DFT (r2SCAN) gives CaPt2Cd (Fm-3m) a volume of 18.9 Å³ per atom.
revTPSS predicts that RuCu (C2/m, no. 12) (remark: doubtful: it includes the strain energy of another functional's geometry) has a formation energy of 0.24 eV per atom.
DFT-PBE gives Ge3Si3N8 (P-6) (-1% biaxial strain in the (0001) plane) a volume of 11.5 Å³ per atom.
rev-vdW-DF2 gives Mo₂SeTe₃ (P-6m2, no. 187) (-1% biaxial strain parallel to (0001)) a lattice constant a of 3.440 Å, a lattice constant c of 27.74 Å, a density of 7.634 g/cm³, a mean distance to the nearest neighbour of 2.666 Å, a shortest distance from Mo to its first shell of neighbours of 2.562 Å and a longest distance from Mo to its first shell of neighbours of 2.723 Å.
DFT-PBEsol gives Ni₃Al₄ (C2/m, no. 12) a density of states within about 0.2 eV of the Fermi level of 0.257 states/eV per atom.
PET-MAD-S 1.6 (machine-learned potential) predicts that Ta₂W₂MoN₅ (P3m1, no. 156) (+2.4% (0001) biaxial strain, out-of-plane dimension fixed) has an energy relative to the unstrained cell of 24.33 meV/atom and a mean in-plane stress, positive in tension of 14.98 GPa.
DFT-PBEsol predicts that stannite-type Cu₂FeGeSe₄ (using the Cu₂FeSnSe₄ cell parameters) has a density of states within about 0.4 eV of the Fermi level of 0.423 states/eV per atom and a largest spin moment on one atom of 3.019 μB.
DFT-PBEsol predicts that In2AlGaN4 (P3m1) has a lattice constant a of 3.330 Å, a lattice constant c of 10.95 Å, a density of 6.037 g/cm³, a mean distance to the nearest neighbour of 1.973 Å, a shortest distance from Al to its first shell of neighbours of 1.867 Å and a longest distance from Al to its first shell of neighbours of 1.997 Å.